{"compound": "clean TiN(100) versus NH2/NH-terminated amorphous Si3N4 (4.3 and 4.3 nm⁻², respectively)", "system": "initial uptake of (benzene)(1,3-cyclohexadiene)ruthenium after the inhibitor aniline (100 Pa; a full layer wherever it stays), p_precursor = 10 Pa", "method": "transition-state theory on rev-vdW-DF2//r2SCAN+rVV10 (no better than guessing on published processes)", "remark": "this method missed its lab check on sticking probabilities; first steps on ideal surfaces, not a film's selectivity; one patch of a glass that a learned potential made; the limits are for a further step that takes 1 s or no time; the slab has a lower form; this approach missed its lab check on selectivity; uptake on Si3N4 may be too low; uptake on TiN(100) may be too low", "lower limit of the base-10 logarithm of the rate of uptake on TiN(100) relative to that on Si3N4 at 150 °C": -50.6, "lower limit of the base-10 logarithm of the rate of uptake on TiN(100) relative to that on Si3N4 at 250 °C": -41.0, "lower limit of the base-10 logarithm of the rate of uptake on TiN(100) relative to that on Si3N4 at 350 °C": -34.5, "upper limit of log10 of the uptake rate on TiN(100) over that on Si3N4 at 150 °C": -44.8, "upper limit of log10 of the uptake rate on TiN(100) over that on Si3N4 at 250 °C": -33.5, "upper limit of log10 of the uptake rate on TiN(100) over that on Si3N4 at 350 °C": -27.0}